Simulation summary

La2Ag3AuSi4 (C222) (at 4.5 GPa) was studied in PET-MAD-S 1.6 (machine-learned potential), where its volume per atom equals 19 Å³/atom.

Within LDA, W4NiGaC2 (P-6m2) is found to have a volume per atom of 13 Å³/atom.

Within HISS, ordered In2Sn0.5Ge0.5S (I-4, No. 82) is found to have a volume per atom of 29 Å³/atom.

Within PET-OMat-S (machine-learned potential), La2Rh3Ge (R-3m) (-1.5% biaxial strain in the (0001) plane) is found to have a volume per atom of 19 Å³/atom.